{"formula": "reaction TaCp2(NH)* → TaCp(NH)* + (Cp)* on N-terminated ε-TaN(10-11)", "xc": "harmonic transition-state theory on r2SCAN+rVV10//rev-vdW-DF2", "remark": "the same calculation in rev-vdW-DF2 missed its lab check on barriers; the barrier may be far too high, as the path may not begin at the reactant's lowest pose; an earlier saddle may be higher", "log10 of the forward rate constant in s⁻¹ at 200 °C": 6.6, "log10 of the forward rate constant in s⁻¹ at 300 °C": 8.0, "log10 of the forward rate constant in s⁻¹ at 400 °C": 9.0, "common logarithm of the rate constant of the back reaction in s⁻¹ per site, at 300 °C and unit coverages": 0.4}